| formula | space group | system | functional | result |
|---|---|---|---|---|
| ZnMn2CrO6 | R3, No. 146 | - | DFT (PBEsol) | electronic density of states near the Fermi level (within about 0.2 eV) 0.269 states/eV per atom; near-EF spin polarization 92.51 %; largest on-site spin moment 3.118 μ_B |
| CaY2Au2AgIn3 | Amm2, No. 38 | - | PET-MAD-S 1.6 (machine-learned potential) | volume 23 Å³/atom |
| Ni5GaP | P4/mmm | +1% biaxial strain in the (100) plane | v2-sregTM | electronic density of states near the Fermi level (within about 0.2 eV) 0.186 states/eV per atom |
| Fe6IrAl | R-3m, No. 166 | - | hybrid DFT (HSE06) | volume 13 Å³/atom |